Calculated properties

With PBE+D3(BJ), we obtain for the Br<sub>S</sub> defect (site 1 of 4) in MoSSe in Cm, No. 8 (25% Br doping) (remark: doubtful) a net spin moment of the cell of 0.429 μB and a largest spin moment on one atom of 0.270 μB. Calculations on In substituting for Ti in Mg2TiGeO6 in R3 (1 in 4) with DFT (PBEsol) yield a net spin moment of the cell of 0.998 μB and a largest spin moment on one atom of 0.101 μB. Calculations on the neutral V<sub>N</sub> defect in Li<sub>4</sub>NF in I4<sub>1</sub>/a, No. 88 (24-atom supercell) with r2SCAN meta-GGA yield a net spin moment of the cell of 1 μB and a largest spin moment on one atom of 0.029 μB. Calculations on the neutral V<sub>Ga</sub> defect in ScInGaN<sub>3</sub> in Imm2, No. 44 (biaxially strained by -2.4% in the (001) plane (tetragonal {001}), cell of 30 atoms) with DFT-LDA yield a net spin moment of the cell of 2.992 μB and a largest spin moment on one atom of 0.750 μB. Calculations on the Sb<sub>S</sub> defect (next to 2 In and 1 Sn) in In<sub>4</sub>SnS<sub>8</sub> in R3m, No. 160 (1 out of 16) with r2SCAN meta-GGA (remark: doubtful: the moment doesn't fit the electron count, so bands are partly filled on this k-mesh) yield a net spin moment of the cell of 0.704 μB and a largest spin moment on one atom of 0.178 μB. Calculations on the neutral V<sub>Si</sub> defect (site 3 of 5) in SnSi<sub>5</sub>C<sub>6</sub> in P3m1, No. 156 (48-atom supercell) with DFT (PBE) (remark: doubtful) yield a net spin moment of the cell of 0.249 μB and a largest spin moment on one atom of 0.185 μB. Calculations on the Sn<sub>B</sub> defect in B<sub>2</sub>S<sub>2</sub>Te in I4<sub>1</sub>md, No. 109 (1 out of 12) with MS2 yield a net spin moment of the cell of 1 μB and a largest spin moment on one atom of 0.196 μB. Calculations on the C<sub>N</sub> defect (site 1 of 6) in InGa<sub>5</sub>N<sub>6</sub> in Cm, No. 8 (1 out of 18) with DFT (PBE) yield a net spin moment of the cell of 1 μB and a largest spin moment on one atom of 0.252 μB. With DFT-LDA, we obtain for the Mg<sub>Ga</sub> defect in GaAlNP in R3m, No. 160 (14.3% Mg doping) (remark: doubtful: the moment doesn't fit the electron count, so bands are partly filled on this k-mesh) a net spin moment of the cell of 0.628 μB and a largest spin moment on one atom of 0.052 μB. Calculations on the Cl<sub>O</sub> defect in rock-salt BaO in Fm-3m, No. 225 (1 out of 16) with HSE06 hybrid DFT (remark: doubtful) yield a net spin moment of the cell of 0.249 μB and a largest spin moment on one atom of 0.004 μB. Calculations on In substituting for Ti in TiO2 in I4/mmm (25% In) with DFT-LDA (remark: doubtful: the moment doesn't fit the electron count, so bands are partly filled on this k-mesh) yield a net spin moment of the cell of 0.866 μB and a largest spin moment on one atom of 0.152 μB. With DFT (PBE), we obtain for the Mn<sub>Co</sub> defect in P2-NaCoO<sub>2</sub> (1 out of 8) (remark: doubtful) a net spin moment of the cell of 2.009 μB. With DFT (PBEsol), we obtain for the neutral V<sub>N</sub> defect (site 6 of 8) in ordered Si<sub>0.5</sub>Ge<sub>2.5</sub>N<sub>4</sub> in Pm, No. 6 (28-atom supercell) (remark: doubtful) a net spin moment of the cell of 0.167 μB and a largest spin moment on one atom of 0.019 μB. Calculations on the As<sub>S</sub> defect (site 1 of 6) in ordered Cd<sub>0.5</sub>Zn<sub>0.5</sub>S in P3m1, No. 156 (5.56% As doping) with DFT (PBEsol) (remark: doubtful: the moment doesn't fit the electron count, so bands are partly filled on this k-mesh) yield a net spin moment of the cell of 0.749 μB and a largest spin moment on one atom of 0.117 μB. With DFT (PBEsol), we obtain for the neutral V<sub>Al</sub> defect in Ba<sub>2</sub>AlTaO<sub>6</sub> in Fm-3m, No. 225 (40-atom supercell) (remark: doubtful: the moment doesn't fit the electron count, so bands are partly filled on this k-mesh) a net spin moment of the cell of 2.635 μB and a largest spin moment on one atom of 0.297 μB. Calculations on Ga substituting for Si in GeSiO4 in P21 (1 in 4) with SCAN yield a net spin moment of the cell of 1 μB and a largest spin moment on one atom of 0.207 μB. Calculations on the neutral V<sub>Zn</sub> defect (site 3 of 4) in MgCdZn<sub>4</sub>O<sub>6</sub> in P3m1, No. 156 (36-atom supercell) with DFT (PBEsol) (remark: doubtful: the moment doesn't fit the electron count, so bands are partly filled on this k-mesh) yield a net spin moment of the cell of 1.756 μB and a largest spin moment on one atom of 0.389 μB. Calculations on the neutral Al<sub>P</sub> defect in ordered AlP<sub>0.25</sub>As<sub>0.75</sub> in Pmm2, No. 25 (-2.4% biaxial strain in the (001) plane, 32-atom supercell) with r2SCAN meta-GGA (remark: doubtful) yield a net spin moment of the cell of 0.078 μB. With DFT (PBEsol), we obtain for a neutral In-on-As antisite in zinc-blende InAs in F-43m (32-atom cell) (remark: doubtful: the moment doesn't fit the electron count, so bands are partly filled on this k-mesh) a net spin moment of the cell of 0.961 μB and a largest spin moment on one atom of 0.127 μB. With DFT-LDA, we obtain for a neutral P vacancy in BPS4 in I222 (under +2.4% of biaxial strain in the (001) plane, 36-atom cell) a net spin moment of the cell of 1 μB and a largest spin moment on one atom of 0.243 μB. With DFT (PBEsol), we obtain for Ag substituting for Cd in CdZnO2 in P3m1 (1 in 9) a net spin moment of the cell of 1.074 μB and a largest spin moment on one atom of 0.278 μB. Calculations on a neutral P vacancy (next to 4 Al) in GaAl4P5 in I-4 (30-atom cell) with DFT-LDA (remark: doubtful) yield a net spin moment of the cell of 0.004 μB and a largest spin moment on one atom of 0.000 μB. With DFT-LDA, we obtain for the neutral V<sub>As</sub> defect in zinc-blende AlAs in F-43m, No. 216 (32-atom supercell) (remark: doubtful) a net spin moment of the cell of 0.248 μB and a largest spin moment on one atom of 0.043 μB. With DFT (PBE), we obtain for the neutral H<sub>i</sub> defect in beta-Si<sub>3</sub>N<sub>4</sub> in P6<sub>3</sub>/m, No. 176 (28-atom supercell) (remark: doubtful) a net spin moment of the cell of 1.001 μB.